With DFT (r2SCAN), we obtain for ordered Na$_{0.5}$Li$_{0.5}$BNH$_{5}$ in P-1 a F$_{vib}$(50 K) of 206 meV atom⁻¹, a F$_{vib}$(100 K) of 206 meV atom⁻¹, a F$_{vib}$(200 K) of 200 meV atom⁻¹, a F$_{vib}$(298 K) of 191 meV atom⁻¹, a F$_{vib}$(600 K) of 142 meV atom⁻¹ and a F$_{vib}$(1000 K) of 39 meV atom⁻¹.
Calculations on Mn3Cr3O8 in C2/m with r2SCAN+U and HSE06 yield a frequency of the strongest IR mode of 465 1/cm, an intensity of the strongest IR band of 1913 km/mol, a total infrared absorption intensity of 9062 km/mol and a highest LO frequency of the IR-active modes of 710 1/cm.
Calculations on Ag1 B1 Hg2 Se4 in I-4 with r2SCAN + spin-orbit coupling (remark: The undoped crystal's own electrons and holes change the coefficient by 10 μV/K or more up to 10¹⁸ per cm³ at 300 K, up to 10¹⁹ at 600 K and up to 10²⁰ at 900 K, and the second set's often at heavier doping and lower temperature too. Those values, of which some even have their sign reversed, hang on the gap, and on giving electrons and holes the same relaxation time. r2SCAN usually makes a gap too narrow. HSE06 gives these bands a gap of 0.59 eV) yield an intrinsic electrical conductivity in the a direction divided by the relaxation time at 300 K of 0.18 ×10¹⁸ per Ω m s, an intrinsic electrical conductivity in the a direction divided by the relaxation time at 600 K of 1.0 ×10¹⁸ per Ω m s, an intrinsic electrical conductivity in the a direction divided by the relaxation time at 900 K of 2.4 ×10¹⁸ per Ω m s, an undoped conductivity σ along lattice vector c divided by scattering time τ at 300 K of 0.084 ×10¹⁸ per Ω m s, an undoped conductivity σ along lattice vector c divided by scattering time τ at 600 K of 0.53 ×10¹⁸ per Ω m s and an undoped conductivity σ along lattice vector c divided by scattering time τ at 900 K of 1.4 ×10¹⁸ per Ω m s.
Calculations on CoAsS in P213 with DFT (r2SCAN) yield a highest lattice vibrational frequency of 404 1/cm, a first moment of the normalized phonon density of states of 268 1/cm, a Debye temperature θ$_{D}$ from the average phonon frequency of 514 K, a maximum phonon gap width Δω$_{max}$ of 19 1/cm, a zero-point vibrational energy (ZPVE) of 49.8 meV atom⁻¹ and a c$_{V}$(298 K) of 0.390 J/g·K.